Computed values

MACE-MPA-0 (machine-learned potential) gives Mo2AsP (space group Pmm2) (1 + 1 superlattice) a formation energy of -0.44 eV/atom.
PBEsol0 gives MgO (space group Fm-3m) a longitudinal sound velocity vl (polycrystalline) of 9.980 km s⁻¹, an aggregate shear-wave velocity VS of 6.181 km s⁻¹ and a θD from elastic constants of 972.6 K. Measurements on it find a longitudinal speed of sound of 9.696 km/s (rock salt, 293 K, Hill average of single-crystal constants, resonance), a transverse speed of sound of 6.01 km/s (periclase) and a Debye temperature of 946 K (calorimetric, low-temperature limit).
HSE06 predicts that CaIrPtSiGe (space group P21/m) (2 + 2 superlattice) has a density of states within about 0.4 eV of the Fermi energy of 0.271 states/eV per atom.
PET-OMat-S (machine-learned potential) gives lanthanum cobalt copper silicide (LaCoCuSi2) (space group P4/nmm, No. 129) a formation energy of -0.62 eV/atom.
PBEsol predicts that the La-Cu-Hg compound LaCuHg2 (space group Cmcm, No. 63) has a theoretical band-gap energy of 0.00 eV.
BEEF-vdW gives barium tantalum oxide (BaTaO3) (space group Pm-3m, No. 221) a formation energy of -2.94 eV/atom.
rVV10 predicts that a 2D slab of PbAt2 (two layers, turned 180°, At over Pb) has a binding energy per unit area between the two layers of 0.278 J/m2.
PBEsol+DMFT predicts that the La-Y-Mn-Rh compound LaYMnRh2 (space group Pmmn, No. 59) (2 + 2 superlattice) has a theoretical band-gap energy of 0.00 eV.
r2SCAN predicts that CdPbZr6 (space group P4/nmm) (2 + 2 superlattice) has a V/N of 22.7 A^3/atom.
r2SCAN gives a sheet of Ga2TeSe (two layers, turned 180°, Se over a hollow) (remark: doubtful) an electron affinity χ of 3.67 eV.
PBEsol predicts that potassium aluminum oxide (KAlO2) (space group P63/mmc, No. 194) has an effective mass of electrons of 0.44 mₑ.
MACE-MPA-0 (machine-learned potential) gives the Cr-Ir-Co-Ni compound Cr2Ir2CoNi (space group P-1, No. 2) (2 + 2 superlattice) a compression modulus of 247 GPa.
PBEsol predicts that LiNbO3-type MgTiO3 (space group R3c) has a theoretical band-gap energy of 3.42 eV. When MgTiO3 (geikielite, R-3) is measured, the band gap is 3.7 eV.
r2SCAN predicts that AgCuAuI2Br2 (space group C2, No. 5) (1 + 1 superlattice) has a density of 6.029 g/cm³, a mean NN distance of 2.534 Å, a lattice constant a of 8.591 Å, a b of 11.57 Å, a c lattice constant of 6.006 Å and an angle between the a and c axes of the conventional cell of 133.8 °.
MS2 predicts that the Ta-Nb-Mn compound Ta5Nb5Mn2 (space group Pmmm, No. 47) (1 + 1 superlattice) has a density of states within about 0.4 eV of the Fermi energy of 0.992 states/eV per atom.
PBEsol predicts that cadmium mercury sulfide (CdHgS2) (space group P4/nmm, No. 129) (4 + 4 superlattice) has a theoretical band-gap energy of 0.00 eV.
r2SCAN predicts that Zr6PtPd (space group Pm-3) has a lattice constant a of 5.458 Å, a density of 8.670 g/cm³, a mean NN distance of 2.786 Å and an average distance from Zr to its 14 nearest neighbors of 3.171 Å.
optB88-vdW predicts that the Sr-Co-Pd-Ga compound SrCoPdGa (space group Pmm2, No. 25) (1 + 1 superlattice) has a density of states within about 0.4 eV of the Fermi energy of 0.790 states/eV per atom, a near-EF spin polarization of -48.63 % and a max. atomic spin moment ms of 1.114 μB.
PBEsol gives the Cr-Fe-Co-Ru compound CrFeCoRu (space group I-4m2, No. 119) (3 + 3 superlattice) (remark: doubtful) a density of states within about 0.4 eV of the Fermi energy of 1.219 states/eV per atom, a near-EF spin polarization of -6.48 % and a max. atomic spin moment ms of 1.640 μB.
PET-MAD-S 1.6 (machine-learned potential) gives vanadium molybdenum germanide (VMoGe4) (space group Cmmm, No. 65) (1 + 1 superlattice) a formation energy of -0.07 eV/atom.
PBEsol predicts that the Co-Cu-Ni-Ag compound Co2Cu2NiAg (space group Cm, No. 8) (2 + 2 superlattice) has a density of 9.671 g/cm³, a mean NN distance of 2.444 Å, a lattice constant a of 10.75 Å, a b of 3.600 Å, a c lattice constant of 7.300 Å and an angle between the a and c axes of the conventional cell of 90.28 °.
PBEsol predicts that the Co-Fe-Ag compound Co8FeAg (space group P2/c, No. 13) (2 + 2 superlattice) has a V/N of 11.2 A^3/atom.
r2SCAN gives IrRuO4 (space group P21/c) (1 + 1 superlattice) a density of 10.26 g/cm³, a mean NN distance of 1.983 Å, a lattice constant a of 4.874 Å, a b of 4.873 Å, a c lattice constant of 4.871 Å and an angle between the a and c axes of the conventional cell of 90.03 °.
mBEEF gives Ag2In (space group Cmcm) a density of states within about 0.4 eV of the Fermi energy of 0.265 states/eV per atom.
PBEsol gives BaSrMg2Co2Ga4 (space group P4/mmm, No. 123) (2 + 2 superlattice) a formation energy of -0.29 eV/atom.
SCAN predicts that cobalt palladium silicide (CoPdSi2) (space group P21/m, No. 11) (1 + 1 superlattice) (remark: doubtful: it includes the strain energy of another functional's geometry) has a formation energy of -0.53 eV/atom.
r2SCAN gives the Y-Fe-In compound Y2Fe2In (space group Cmmm, No. 65) a formation energy of -0.02 eV/atom.
EAM (force field) predicts that the Fe-Pd-Ni compound FePdNi2 (space group P4/mmm, No. 123) has a V/N of 12.3 A^3/atom.
r2SCAN predicts that InBiSe2 (space group R-3m) has a formation energy of -0.43 eV/atom.
PBEsol predicts that the Pd-Au-Sn compound PdAuSn8 (space group P2/c, No. 13) (2 + 2 superlattice) has a density of states within about 0.4 eV of the Fermi energy of 0.390 states/eV per atom.
PET-OMat-S (machine-learned potential) predicts that tantalum ruthenium silicide (TaRuSi) (space group P-6m2, No. 187) has a formation energy of -0.51 eV/atom.
LDA gives the Sc-Ti-Ga compound ScTiGa (space group P4/nmm, No. 129) a net spin moment of 0.02 μ_B/atom.